Simulation summary

We ran r²SCAN+D3(BJ) on a Te atom occupying a Cl lattice site (TeCl) in Sb4O5Cl2 (space group P21/c, monoclinic) (1 in 8) (remark: doubtful: it includes the strain energy of another functional's geometry) and found that its substitution energy is 2.95 eV. We ran vdW-DF on a Fe atom occupying an In lattice site (FeIn) in chalcopyrite silver indium ditelluride (1 in 10) (remark: doubtful: it includes the strain energy of another functional's geometry) and found that its substitution energy is 1.36 eV. When a Ge atom occupying an In lattice site (GeIn) (site 2 of 3) in AlGa4In3N8 (space group R3m, rhombohedral) (1 in 9) is calculated with DFT (PBEsol), the substitution energy is -0.57 eV. We ran PET-MAD-S 1.6 (machine-learned potential) on a Cd atom occupying an Al lattice site (CdAl) in AlPt5Si (space group P4/mmm, tetragonal) (1 in 4) and found that its substitution energy is 1.85 eV. We ran AM05 on a Bi atom occupying a Te lattice site (BiTe) (next to 2 Pb and 4 Sn) in SnPbSTe (space group P1, triclinic) (1 in 8) (remark: doubtful: it includes the strain energy of another functional's geometry) and found that its substitution energy is 1.32 eV. We ran DFT (PBEsol) on a Hf atom occupying a Gd lattice site (HfGd) (6-fold site) in RuGd7I12 (space group R-3, rhombohedral) (1 in 14) (remark: doubtful) and found that its substitution energy is 2.60 eV. When a Zn atom occupying an In lattice site (ZnIn) (site 1 of 3) in GaIn2Ag3Se6 (space group C2, monoclinic) (1 in 4) is calculated with DFT (r2SCAN), the substitution energy is 0.64 eV. When a Pt atom occupying a Rh lattice site (PtRh) (9-fold site) in Al5Rh2 (space group P63/mmc, hexagonal) (1 in 8) is calculated with hybrid DFT (HSE06), the substitution energy is 0.29 eV.